DFT results

r2SCAN+rVV10//rev-vdW-DF2 gives the reaction cyclo[CH2CH2CH2CHCH]* → cyclo[CH2CH2CHCHCH]* + H* on Si/Ti-terminated C54-TiSi2(131) (axes a < b < c) (remark: not checked against measurements) a reaction energy at infinite separation of the adsorbed species of 0.35 eV.
r2SCAN+rVV10//rev-vdW-DF2 predicts that Al(CH3)I* → Al(CH3)* + I* on Cu(111) (remark: this method puts whole depositions too far uphill; a bond is so stretched that an adsorbate may be little more than its pieces) has a reaction energy at infinite separation of the adsorbed species of -0.06 eV.
r2SCAN+rVV10//rev-vdW-DF2 predicts that the reaction cyclo[C(CH3)(SiCl3)CHCHCHCH]* → (MeCp)* + SiCl3* on Sc/Si-terminated ScSi(010) (axes c < a < b) (remark: not checked against measurements) has a reaction energy at infinite separation of the adsorbed species of -2.96 eV.
r2SCAN+rVV10//rev-vdW-DF2 gives Ni(C2H4)Cl* dissociation into NiCl* and C2H4* on Ni(111) (remark: this method puts whole depositions too far uphill) a reaction energy at infinite separation of the adsorbed species of 0.32 eV.
optB88-vdW//rev-vdW-DF2 gives HCOOH* → COOH* + H* on Rh(211) precovered with 9.4 CO/nm² (1.07 nm² cell) (remark: not checked against measurements; the layer rearranges into a higher form than its reference, and a lower one may exist) a reaction energy at infinite separation of the adsorbed species of 0.31 eV.
rev-vdW-DF2//r2SCAN+rVV10 gives the etch step (*O)3Si(OH) + HF(g) → (*O)2SiF(OH) + *OH (HF breaking the Si-O back bond, with a neighbouring group of the surface as the proton's relay) on amorphous SiO2 with an OH coverage of 4.1 nm⁻² (at a site where one Si atom starts bonded to O at 1.60, O at 1.63, O at 1.64, O at 1.64 Å, 1.45 nm² cell) (remark: not checked against measurements; one patch of a glass that a learned potential made; one site of one small amorphous model; the surface is metastable, as it has a lower form) an energy of reaction, separated reactants to product of 0.18 eV and a reaction energy from the separated reactants to the product, at the best site found of -1.55 eV.
r2SCAN+rVV10//rev-vdW-DF2 gives the reaction HfH(cyclo[CCHCHCHCH])CpCl* → Hf(cyclo[CCHCHCHCH])CpCl* + H* on Hf/N-terminated HfN(100) (remark: this method puts whole depositions too far uphill) a reaction energy at infinite separation of the adsorbed species of 0.41 eV.
optB88-vdW//rev-vdW-DF2 predicts that W(CH3)(CH)* dissociation into W(CH3)* and CH* on W(110) (remark: this method puts whole depositions too far uphill) has a reaction energy at infinite separation of the adsorbed species of 0.07 eV.
RPBE//rev-vdW-DF2 gives the surface reaction Al(N(CH3)2)2(ads) + RuCl2(CO)3(ads) → Al(N(CH3)2)2Cl(ads) + RuCl(CO)3(ads) on Al/Ru-terminated RuAl(110) (remark: this method puts whole depositions too far uphill) a reaction energy at infinite separation of the adsorbed species of -1.06 eV.
optB88-vdW//rev-vdW-DF2 predicts that the reaction SiH2C(CH3)(NCH3)2* → Me-amd* + SiH2* on Ni/Si-terminated NiSi(010) (axes b < a < c) (Me-amd: N,N'-dimethylacetamidinate) (remark: not checked against measurements) has a reaction energy at infinite separation of the adsorbed species of -0.87 eV.
rev-vdW-DF2 predicts that H2O* → OH* + H* on Ru(0001) precovered with 9.8 CO/nm² (1.02 nm² cell) (remark: not checked against measurements) has a reaction energy at infinite separation of the adsorbed species of 0.04 eV.
r2SCAN+rVV10//rev-vdW-DF2 gives the H2O* + F* → HF* + OH* step on the (101) facet of θ-phase CuAl2 with Al/Cu termination (remark: not checked against measurements) a reaction energy at infinite separation of the adsorbed species of 0.72 eV.